{"compound": "HfSbSe₄", "space_group": "C2/m, no. 12", "system": "without spin polarization", "method": "r2SCAN+rVV10", "volume [Å³/atom]": 27}
{"compound": "HfMn₃Co₃Ni", "space_group": "R3̄m, no. 166", "method": "DFT (r2SCAN)", "volume [Å³/atom]": 13}
{"compound": "Rb₆Ti₇Te₁₄", "space_group": "R3, no. 146", "method": "DFT (r2SCAN)", "volume [Å³/atom]": 33}
{"compound": "BaAl₂I₈", "space_group": "P4̄n2, no. 118", "method": "DFT (r2SCAN)", "volume [Å³/atom]": 54}